DFT results

indium monoantimonide-IV in No. 63
functional: HSE06
density of states within about 0.4 eV of the Fermi level: 0.301 states/eV per atom

NbPt2S3Se3 in Cm
functional: rVV10
bulk modulus: 44 GPa